Q: What does DFT-r2SCAN give for tetragonal NaGaS2 in I-42d, #122?
A: The ab-plane effective electron mass is 0.32 m₀ and the m_e*[001] is 0.33 m₀.

Task: estimate the r2SCAN+rVV10 result for rhombohedral Rb3K5Cl8 in R-3m, #166.
Answer: ab-plane effective electron mass 0.44 m₀ and m_e*[001] 0.45 m₀

Q: What does r2SCAN+rVV10 give for monoclinic Tl2HfSe3 in P2_1/m, #11?
A: The m_e* along b is 0.31 m₀, the effective mass of electrons in the [10−1] direction is 1.9 m₀ and the electron m* at 14° relative to [101] is 8.9 m₀.

Q: What does r2SCAN+rVV10 give for KAuTe in Pmma?
A: The m_e*[100] is 0.25 m₀, the m_e*[001] is 0.92 m₀ and the m_e* along b is 1.1 m₀.

Q: What does r2SCAN+U give for spiroffite (Mn2Te3O8)?
A: The electron m* at 8° relative to [10−1] is 0.69 m₀, the electron m* at 13° relative to [101] is 3.2 m₀ and the m_e* along b is 4.0 m₀.

Q: What does r2SCAN+rVV10 give for rhombohedral Ca2Mg(NO3)6·12H2O in R-3, #148?
A: The m_e*[001] is 19 m₀.

Task: estimate the DFT-r2SCAN result for monoclinic PbSeO4 in P2_1/c, #14.
Answer: m_e* along b 0.46 m₀, m_e*[001] 0.73 m₀ and m_e* (⊥ bc) 1.0 m₀

Task: estimate the DFT-r2SCAN result for rhombohedral K3PbRh3O8 in R-3m, #166.
Answer: ab-plane effective electron mass 1.8 m₀ and m_e*[001] 1.2 m₀

Q: What does r2SCAN+rVV10 give for monoclinic C6H10GdN3O11P2 in C2/c, #15?
A: The m_e* at 5° from c is 8.3 m₀, the electron effective mass m* along a direction tilted 5° from the reciprocal axis a* is 20 m₀ and the m_e* along b is 28 m₀.

Task: estimate the DFT-r2SCAN result for monoclinic CeCuMgS3 in P2_1/m, #11.
Answer: electron effective mass at 3° from the a axis 0.48 m₀, m_e* along b 0.68 m₀ and electron effective mass at 3° from the normal to the ab plane 1.4 m₀

Q: What does r2SCAN+rVV10 give for In3PaBr7 in Cm?
A: The electron effective mass at 2° from the a axis is 14 m₀, the m_e* along b is 30 m₀ and the electron effective mass at 2° from the normal to the ab plane is 35 m₀.

Q: What does r2SCAN+U give for orthorhombic CoVO4 in Cmcm, #63?
A: The m_e*[001] is 1.3 m₀, the m_e* along b is 2.2 m₀ and the m_e*[100] is 6.4 m₀.

Q: What does DFT-r2SCAN give for orthorhombic NaLiCdF4 in Imma, #74?
A: The m_e* along b is 0.59 m₀, the m_e*[001] is 0.64 m₀ and the m_e*[100] is 0.69 m₀.

Task: estimate the r2SCAN+rVV10 result for monoclinic C16H10N4O8Zn2 in P2_1/c, #14.
Answer: m_e* at 2° from c 4.4 m₀ and m_e* along b 44 m₀

Task: estimate the r2SCAN+rVV10 result for BaSiAs2 in I-42d.
Answer: ab-plane effective electron mass 0.38 m₀ and m_e*[001] 0.78 m₀

Q: What does DFT-r2SCAN give for monoclinic Sr2Pb2Cu3CmO8 in P2/m, #10?
A: The m_e* along b is 0.71 m₀, the m_e*[100] is 0.77 m₀ and the m_e*[001] is 2.9 m₀.